non-polar orthorhombic (Pbcn) HfO2 with La on 6.25% of the cation sites and compensating vacancies on 1.56% of the O sites, clamped to the polar phase's (001) plane at -3% biaxial strain, in its own lowest orientation, one quasi-random Hf30La2O63 cell by r²SCAN+rVV10 => crystal volume per cation-sublattice site 36.00 Å3, mean in-plane stress (tensile positive) -6.4 GPa
polar orthorhombic ZrO2 (space group 29) with cation-site Pr at 12.5% and compensating O vacancies on 3.12% of the O sublattice, relaxed lattice parameters and positions (zero stress), one Zr28Pr4O62 SQS, no configurational averaging by r²SCAN+rVV10 (remark: the polar phase is strongly distorted) => crystal volume per cation-sublattice site 35.00 Å3, average anion off-centring along the polar direction, relative to the fluorite sites 0.175 Å
vacancy-compensated Li-doped zinc-blende Zn0.67Mg0.33O (8.33% of cation sites substituted, 4.17% of O sites vacant), relaxed lattice parameters and positions (zero stress), one Zn28Mg16Li4O46 SQS, no configurational averaging by r²SCAN+rVV10 => crystal volume per cation-sublattice site 23.53 Å3
antipolar orthorhombic (Pbca) Hf0.75Zr0.25O2 doped with 3.12 cat.% Sr, charge-compensated by oxygen vacancies on 1.56% of the O sites, relaxed lattice parameters and positions (zero stress), one Hf23Zr8SrO63 SQS, no configurational averaging by r²SCAN+rVV10 => crystal volume per cation-sublattice site 33.38 Å3
polar orthorhombic (Pca21) ZrO2 with Ce on 12.5% of the cation sites, (111) film at 0% biaxial strain, one quasi-random Zr28Ce4O64 cell, lowest unconstrained path found for polarization reversal in 32 formula units by r²SCAN+rVV10 => transition-state cell volume normalized per cation site 34.87 Å3, computed band gap (at the transition state) 2.4 eV
Pca2_1 HfO2:(Al,Y) with 3.12% Al and 3.12% Y on the cation sublattice and 1.56% charge-compensating V_O on the O sublattice, σ = 0, Hf30AlYO63 SQS (one configuration), lowest path found for P reversal of 32 f.u., no constraint on the path by r²SCAN+rVV10 => transition-state cell volume normalized per cation site 33.41 Å3, computed band gap (at the transition state) 4.7 eV
Pca2₁ Hf0.25Zr0.75O2 with 3.12% Ge on the cation sites, σ = 0, Zr24Hf7GeO64 SQS (one configuration), lowest path found for P reversal of 32 f.u., no constraint on the path by r²SCAN+rVV10 => transition-state cell volume normalized per cation site 33.76 Å3, computed band gap (at the transition state) 4.6 eV
polar orthorhombic Hf0.75Zr0.25O2 (space group 29) with cation-site Ca at 6.25% and compensating O vacancies on 3.12% of the O sublattice, zero stress, one Hf23Zr7Ca2O62 SQS supercell, coherent switching, oxygen moving across the cation planes, Pbcm pathway by r²SCAN+rVV10 => transition-state cell volume normalized per cation site 33.01 Å3, computed band gap (at the transition state) 3.9 eV
polar orthorhombic (Pca21) ZrO2 with N on 1.56% of the anion sites and Cl on 1.56% of the anion sites, stress-free, Zr32O62NCl cell by r²SCAN+rVV10 => crystal volume per cation-sublattice site 34.24 Å3, average anion off-centring along the polar direction, relative to the fluorite sites 0.295 Å
zinc blende Al0.75Sc0.25N co-doped with 2.08% Zn and 2.08% Hf on the cation sites, relaxed lattice parameters and positions (zero stress), one Al34Sc12HfZnN48 SQS, no configurational averaging by r²SCAN+rVV10 => crystal volume per cation-sublattice site 22.87 Å3
orthorhombic antipolar ZrO2 (space group No. 61, Pbca) containing barium on 6.25% and tungsten on 6.25% of its cation sites, relaxed lattice parameters and positions (zero stress), one Zr28Ba2W2O64 SQS, no configurational averaging by r²SCAN+rVV10 => crystal volume per cation-sublattice site 34.45 Å3
layered hexagonal (held flat) ZnO with Be on 8.33% of the cation sites, clamped to the wurtzite phase's (0001) plane at +2% biaxial strain, one quasi-random Zn44Be4O48 cell by r²SCAN+rVV10 => crystal volume per cation-sublattice site 21.54 Å3, c-to-a ratio 1.460, mean in-plane stress (tensile positive) -9.5 GPa
w-ZnO:Ca with Ca at 8.33% of cation sites, (0001) film under +1% biaxial strain, one quasirandom Zn44Ca4O48 supercell, lowest of the unconstrained polarization-reversal paths found, 48 f.u. reversed by r²SCAN+rVV10 => transition-state cell volume normalized per cation site 24.55 Å3, c/a (TS) 1.572, computed band gap (at the transition state) 1.5 eV
polar orthorhombic ZrO2 (space group 29) with cation-site Tm at 6.25% and compensating O vacancies on 1.56% of the O sublattice, unstressed, a single quasi-random Zr30Tm2O63 supercell, uniform P reversal in which polar and spacer layers trade places by r²SCAN+rVV10 (remark: 4f levels left out) => transition-state cell volume normalized per cation site 34.20 Å3, computed band gap (at the transition state) 4.1 eV
Pca2₁ ZrO2 with 6.25% Sn on the cation sites, (001) film with εxx = εyy = +2% in the film plane, one Zr30Sn2O64 SQS supercell, homogeneous reversal, former spacer layers carrying the polarization afterwards and former polar layers acting as spacers by r²SCAN+rVV10 => transition-state cell volume normalized per cation site 35.10 Å3, computed band gap (at the transition state) 4.3 eV
S-substituted zinc blende Zn0.67Mg0.33O (2.08% of anion sites), relaxed lattice parameters and positions (zero stress), one Zn32Mg16O47S SQS, no configurational averaging by r²SCAN+rVV10 => crystal volume per cation-sublattice site 23.67 Å3
zinc blende BeO with Mg on 16.7% of the cation sites, stress-free, one quasi-random Be40Mg8O48 cell by r²SCAN+rVV10 => crystal volume per cation-sublattice site 15.07 Å3
polar orthorhombic (Pca21) HfO2 with Sc on 6.25% of the cation sites and compensating vacancies on 1.56% of the O sites, clamped to the polar phase's (111) plane at -1% biaxial strain, in its own lowest orientation, one quasi-random Hf30Sc2O63 cell by r²SCAN+rVV10 => crystal volume per cation-sublattice site 32.78 Å3, mean in-plane stress (tensile positive) -3.9 GPa
Ca/Ti co-substituted AlN in the layered hexagonal phase, kept flat, with cation-site fractions of 16.7% and 16.7%, respectively, in-plane lattice fixed to that of wurtzite (0001) at +1% biaxial strain, one Al32Ca8Ti8N48 special quasirandom structure by r²SCAN+rVV10 => crystal volume per cation-sublattice site 20.98 Å3, c-to-a ratio 1.370, mean in-plane stress (tensile positive) -20.0 GPa
calcium- and niobium-codoped wurtzite GaN, with 8.33% and 4.17% of cation sites occupied, respectively, σ = 0, Ga42Ca4Nb2N48 SQS (one configuration), homogeneous P reversal, wurtzite → h-BN-like → inverted wurtzite by r²SCAN+rVV10 => transition-state cell volume normalized per cation site 23.07 Å3, c/a (TS) 1.387, computed band gap (at the transition state) 1.7 eV
Y,P-codoped polar orthorhombic HfO2 (Pca2₁) with 6.25% Y and 6.25% P on the cation sites, relaxed lattice parameters and positions (zero stress), one Hf28Y2P2O64 SQS, no configurational averaging by r²SCAN+rVV10 => crystal volume per cation-sublattice site 33.91 Å3, average anion off-centring along the polar direction, relative to the fluorite sites 0.214 Å
Fe-substituted AlN in the zinc blende structure, with a Fe cation site fraction of 4.17%, relaxed lattice parameters and positions (zero stress), one Al46Fe2N48 SQS, no configurational averaging by r²SCAN+rVV10 => crystal volume per cation-sublattice site 20.89 Å3, net spin magnetization per simulation cell (FM initial moments) 10 μ_B
polar orthorhombic (Pca21) Hf0.5Zr0.5O2 with Y on 12.5% of the cation sites and compensating vacancies on 3.12% of the O sites, (111) film at 0% biaxial strain, one quasi-random Hf14Zr14Y4O62 cell, lowest unconstrained path found for polarization reversal in 32 formula units by r²SCAN+rVV10 => transition-state cell volume normalized per cation site 33.83 Å3, computed band gap (at the transition state) 3.9 eV
orthorhombic antipolar HfO2 (space group No. 61, Pbca) containing lanthanum on 6.25% and niobium on 6.25% of its cation sites, epitaxially strained to the (001) plane of the polar phase at -2% biaxial strain, in its own lowest-energy orientation, single Hf28La2Nb2O64 SQS by r²SCAN+rVV10 => crystal volume per cation-sublattice site 33.50 Å3, mean in-plane stress (tensile positive) 0.0 GPa